Q: What does r²SCAN give for orthorhombic PtGe2O6 (Pbcn)?
A: The volume is 9.7 Å³ per atom.